PBEsol+DMFT predicts that CrIrPd6 in P4/mmm has a long-time d-shell moment in the paramagnet (maximum over sites) of 4.209 μB and a max. d-shell μ_inst of 4.316 μB. PBEsol+DMFT gives Ni7Ge in P-6m2 a long-time d-shell moment in the paramagnet (maximum over sites) of 0.300 μB, a max. d-shell μ_inst of 1.036 μB and a mass enhancement m*/m of 1.956. PBEsol+DMFT predicts that MnB4 in Pnnm has a long-time d-shell moment in the paramagnet (maximum over sites) of 0.443 μB, a max. d-shell μ_inst of 1.793 μB and a mass enhancement m*/m of 1.883. PBEsol+DMFT predicts that gamma-Ni has a long-time d-shell moment in the paramagnet (maximum over sites) of 0.314 μB, a max. d-shell μ_inst of 1.039 μB and a mass enhancement m*/m of 2.230.